DFT results

Within transition-state theory on optB88-vdW//r2SCAN+rVV10, HfCl4 adsorbed on a full inhibitor layer of HCOOH (bound by HCOOH + NH2* → CHO2* + NH3; 4.3 per nm²), less one molecule per cell, on non-crystalline Si3N4 with 4.3 surface NH2 and 4.3 surface NH per square nanometer (surface cell area 1.16 nm²) (remark: not checked against measurements; one patch of a glass that a learned potential made; the slab has a lower form; with estimated vibrations) is found to have an activation energy for molecular desorption from the Arrhenius equation at 250 °C of 1.54 eV, a base-10 logarithm of the rate constant for desorption of the intact molecule in s⁻¹ at 150 °C of -0.4, a base-10 logarithm of the rate constant for desorption of the intact molecule in s⁻¹ at 250 °C of 3.1 and a base-10 logarithm of the rate constant for desorption of the intact molecule in s⁻¹ at 350 °C of 5.4.